First-principles data

## Ge(001)-(2×1)-H surface, neutral Se atom on Ge's site, A = 1.28 nm² per surface cell
HSE06-D3(BJ)//r2SCAN+rVV10 results
remark: r2SCAN+rVV10 missed its lab check
segregation energy from the ninth atomic layer to the second atomic layer (negative if favourable): -0.41 eV
segregation energy from the ninth atomic layer to the third atomic layer (between the dimer rows) (negative if favourable): -0.22 eV
segregation energy from the ninth atomic layer to the fourth atomic layer (between the dimer rows) (negative if favourable): -0.06 eV
segregation energy from the ninth atomic layer to the fourth atomic layer (under a dimer row) (negative if favourable): 0.10 eV
segregation energy from the ninth atomic layer to the sixth atomic layer (negative if favourable): 0.00 eV

## (MeCp)PtMe3 on the bare (110) face of Ta, undissociated, 0.81 molecules/nm²
vdW-DF2 results
remark: the same calculation in r2SCAN+rVV10 missed its lab check; partly dissociated, with a bond stretched by over 18%; at best metastable, as a reacted form is lower in r2SCAN+rVV10
adsorption energy (negative if bound): -1.44 eV

## amorphous Ga2O3, O atom (bonded to 3 Ga; 3.81 Å from the defect) at an O vacancy holding two H (charge +2; as one H on metal and a hydroxyl; the missing O was bonded to 3 Ga; nearest metals Ga at 1.8 Å, Ga at 1.9 Å, Ga at 2.3 Å, Ga at 3.0 Å and Ga at 3.7 Å)
LAK on r2SCAN geometries results
remark: such values missed their lab check; a learned potential made the glass
quadrupole coupling C_Q of ¹⁷O: 6.03 MHz

## a-Al$_{2}$O$_{3}$ (7.2 F/nm²), F atom (bonded to 2 Al of the surface; F-surface Al 1.75 to 1.78 Å) of reacted F2 (split into 2 × F (on Al)), adsorbed at an areal density of 0.90/nm²
HSE06 ΔSCF on r2SCAN+rVV10 geometries results
remark: not checked against measurements; one small patch, and a learned potential made the glass; the surface is metastable, as it has a lower form; other products may be lower
core-level F 1s binding-energy shift (relative to F bonded to F in gaseous F2): -1.68 eV